Calculated properties

Within DFT-HSE06, ordered MoS0.5Se1.5 (P-3m1, No. 164) (P-3m1-ordered, unlike-pair fraction 5%) (remark: doubtful: it includes the strain energy of another functional's geometry) is found to have a relative energy vs. P3m1 ordering of 0.781 meV atom⁻¹. ordered InSe0.75S0.25 (P-3m1, No. 164) (P-3m1-ordered, unlike-pair fraction 0%) was studied in DFT-r2SCAN (remark: doubtful: it includes the strain energy of another functional's geometry), where its relative energy vs. P3m1 ordering equals -0.232 meV atom⁻¹. GaInN2 (Pmn21) (Pm order with 50% unlike pairs) was studied in DFT (LDA), where its relative energy vs. P3m1 ordering equals -30.07 meV atom⁻¹. Within MACE-MPA-0+D3(BJ) (machine-learned potential), ordered MoS1.5Se0.5 (P-3m1, No. 164) (P-3m1-ordered, unlike-pair fraction 5%) is found to have a relative energy vs. P3m1 ordering of 2.254 meV atom⁻¹. ordered InSe0.25S0.75 (P-6m2, No. 187) was studied in revPBE+D3(BJ) (remark: doubtful: it includes the strain energy of another functional's geometry), where its relative energy vs. P3m1 ordering equals 0.069 meV atom⁻¹. ordered AlTe0.5Se0.25S0.25 (P31m, No. 157) was studied in r2SCAN+D3(BJ) (remark: doubtful: it includes the strain energy of another functional's geometry), where its relative energy vs. P3m1 ordering equals -3.715 meV atom⁻¹. Within DFT-r2SCAN, Ti3NbAl2C2 (P-6m2) (remark: doubtful: it includes the strain energy of another functional's geometry) is found to have a relative energy vs. P3m1 ordering of -0.016 meV atom⁻¹. HfZrVN3 (P-3m1, No. 164) (P-3m1-ordered, unlike-pair fraction 0%) was studied in PET-MAD-S 1.6 (machine-learned potential), where its relative energy vs. P3m1 ordering equals 4.316 meV atom⁻¹.